Computed values

Q: What does r2SCAN give for L12 Pt3Zr?
A: The magnetic moment is 0.00 μB/atom.

Task: estimate the r2SCAN+rVV10 result for BiAuHfTe4 (space group Cm) (no spin).
Answer: calculated least direct gap 0.82 eV

Task: estimate the r2SCAN result for Ba3Ir2O9 (space group R-3c).
Answer: magnetic moment 0.00 μB/atom

Q: What does HSEsol give for CsTaSe3 (space group P63/mmc)?
A: The volume is 29.5 Å³/atom.

Task: estimate the r2SCAN result for NbSe4 (space group P4/mcc).
Answer: shear modulus 40 GPa and Young's modulus 97 GPa

Task: estimate the r2SCAN result for TiBaO (space group P4/nmm).
Answer: density 5.33 g/cm³, energy above competing phases 251 meV/atom, cohesive energy 4.89 eV/atom and states at Fermi level 0.48 per eV per atom

Q: What does r2SCANh give for Tl2TiO5 (space group Pnma)?
A: The formation energy is -1.74 eV/atom.

Q: What does r2SCAN+rVV10 give for Hg3BiSe3SBr (space group P63mc)?
A: The bulk modulus is 32 GPa.

Task: estimate the r2SCAN+U result for FeSc2GaO6 (space group Ibca).
Answer: volume 11.1 Å³/atom

Q: What does r2SCAN+rVV10 give for BiAuSc2O6 (space group Imm2)?
A: The magnetic moment is 0.00 μB/atom.

Q: What does G0W0@HSE06 give for Cd3Cu2O5 (space group C2/c) (start: HSE06)?
A: The band gap by G0W0 from HSE06 is 1.44 eV, the least direct gap within one spin by G0W0 from HSE06 is 1.73 eV, the splitting of the conduction edge between the spins by G0W0 from HSE06 is 0.18 eV and the splitting of the valence edge between the spins by G0W0 from HSE06 is 0.66 eV.

Q: What does r2SCAN give for AlNi4Si3 (space group R3)?
A: The density is 6.39 g/cm³, the energy above competing phases is 39 meV/atom and the cohesive energy is 5.02 eV/atom.

Task: estimate the r2SCAN+U result for Ni2CuO3 (space group C2/c).
Answer: shear modulus 77 GPa and Young's modulus 203 GPa

Q: What does r2SCAN+rVV10 give for Bi4Sn2GaAg (space group I-42m)?
A: The volume is 35.4 Å³/atom.

Task: estimate the r2SCAN result for Sc3Ge2 (space group R3m).
Answer: formation energy -0.89 eV/atom

Q: What does r2SCAN+U give for TiCoO4 (space group I41md)?
A: The volume is 9.6 Å³/atom.